DFT results

## GeSi7 (space group P-43m), (100) surface, ending in 2 Si over 2 Si and 2 Si, from the bulk band edges
DFT (r2SCAN) results
conduction band minimum below the vacuum level: 4.32 eV

## C40 tantalum digermanide, dilute solid solution of tungsten
DFT (r2SCAN) results
remark: it replaces Ta; with a chemical potential of -0.67 eV for the replaced atom
heat of solution ΔH_sol from the pure element: 0.55 eV

## Sr2IrO4 (space group I41/acd), (103) surface, ending in SrO (out of Sr2IrO2) over O, SrIrO (out of Sr2IrO2), O, O, Sr2IrO2, O, O, Sr2IrO2 and O
DFT (r2SCAN) results
surface energy γ: 1.29 J/m2

## orthorhombic ErCoC2 (space group Amm2), (100) surface plane, top layer half a plane of Er, then CoC2
DFT (r2SCAN) results
surface energy γ: 2.05 J/m2

## L12 TiCo3 (space group Pm-3m), (110) surface, ending in half a plane of Co over TiCo
DFT (r2SCAN) results
work function: 4.44 eV

## LaRhIrGe2 (space group P4/nmm), (101) surface, ending in half a plane of La over RhGe
DFT (r2SCAN) results
mean in-plane tensile surface stress: 2.0 N/m

## Heusler ScCu2Ga (space group Fm-3m), copper–gallium anti-site defect pair, charge: 0
DFT (r2SCAN) results
defect formation energy E_form of a closely spaced antisite pair: 0.93 eV

## orthorhombic Ba3GaSb3 (space group Pnma), (100) surface plane, top layer 3 Ba (out of Ba3Sb3), then 3 Sb (out of Ba3Sb3), 2 Ga, Ba3Sb3, Ba3Sb3, 2 Ga, Ba3Sb3, Ba3Sb3 and 2 Ga
r2SCAN+rVV10 results
mean in-plane tensile surface stress: 0.4 N/m